Calculations on tetragonal Al3Pt2Ru2Ti [P4mm] with HSE06 hybrid DFT (remark: doubtful: it includes the strain energy of another functional's geometry) yield a formation enthalpy of -1.08 eV atom⁻¹.
With HSE06 hybrid DFT, we obtain for tetragonal La2Sr [I4/mmm] (remark: doubtful: it includes the strain energy of another functional's geometry) a formation enthalpy of 0.07 eV atom⁻¹.
With rev-vdW-DF2, we obtain for AlInSe5 [Cc] a formation enthalpy of -0.46 eV atom⁻¹.
Calculations on Ca2Pt2Cd [Immm] with r2SCAN+SOC (remark: doubtful: it includes the strain energy of another functional's geometry) yield a formation enthalpy of -0.86 eV atom⁻¹.
With PET-OMat-S (machine-learned potential), we obtain for cubic IrFeTa6 [Pm-3] a formation enthalpy of -0.26 eV atom⁻¹.
With DFT (PBEsol), we obtain for SrMgAg2Zn2 [P-3m1] a formation enthalpy of -0.23 eV atom⁻¹.
Calculations on monoclinic Sn3Hf5B4N4 [Cm] with PET-OMat-S (machine-learned potential) yield a formation enthalpy of -0.66 eV atom⁻¹.
Calculations on rhombohedral InKCl3 [R3] with r2SCAN meta-GGA yield a formation enthalpy of -1.66 eV atom⁻¹.
Calculations on tetragonal Sn3Mg4Ca [P4/mmm] with DFT (PBEsol) yield a formation enthalpy of -0.31 eV atom⁻¹.
With HSE06 hybrid DFT, we obtain for cubic AgCo4Nb [F-43m] (remark: doubtful: it includes the strain energy of another functional's geometry) a formation enthalpy of 0.09 eV atom⁻¹.
With r2SCAN+rVV10, we obtain for a free-standing 2D crystal of orthorhombic NiFe2Te2 [Ibam] (layer count 1) a formation enthalpy of 0.01 eV atom⁻¹.
With r2SCAN+D3(BJ), we obtain for monoclinic Ta3Li2N5 [C2/m] a formation enthalpy of -1.36 eV atom⁻¹.
Calculations on Mg3HfZr2Ni3 [Amm2] with DFT-LDA (remark: doubtful: it includes the strain energy of another functional's geometry) yield a formation enthalpy of -0.19 eV atom⁻¹.
With r2SCAN meta-GGA, we obtain for rhombohedral WMoTl2BaO8 [R3m] a formation enthalpy of -2.23 eV atom⁻¹.
With DFT (PBEsol), we obtain for orthorhombic RuNi3VSi3 [I212121] a formation enthalpy of -0.47 eV atom⁻¹.
Calculations on cubic ordered Ta0.75Nb0.25Rh3 [Im-3m] with DFT (PBEsol) yield a formation enthalpy of -0.60 eV atom⁻¹.
Calculations on CaRuBN [P4/nmm] with DFT (PBEsol) yield a formation enthalpy of -0.72 eV atom⁻¹.
With HSE06 hybrid DFT, we obtain for Hf2Se3 [P21/m] (remark: doubtful: it includes the strain energy of another functional's geometry) a formation enthalpy of -1.40 eV atom⁻¹.
With MACE-MPA-0 (machine-learned potential), we obtain for rhombohedral ZnNiCaSr [R3m] a formation enthalpy of -0.20 eV atom⁻¹.
With SCAN+rVV10, we obtain for Pt8Sb [I4/mmm] (remark: doubtful: it includes the strain energy of another functional's geometry) a formation enthalpy of -0.06 eV atom⁻¹.
Calculations on K2TeI4 [I4/mmm] with SCAN (remark: doubtful: it includes the strain energy of another functional's geometry) yield a formation enthalpy of -1.15 eV atom⁻¹.
Calculations on monoclinic BiAcLi2RbSb [C2/m] with SevenNet-l3i5 (machine-learned potential) yield a formation enthalpy of -0.66 eV atom⁻¹.
Calculations on CoSBr [C2/m] with DFT-LDA (remark: doubtful: it includes the strain energy of another functional's geometry) yield a formation enthalpy of -0.65 eV atom⁻¹.
Calculations on Zr2AuAl2 [P4/mbm] with r2SCAN meta-GGA yield a formation enthalpy of -0.65 eV atom⁻¹.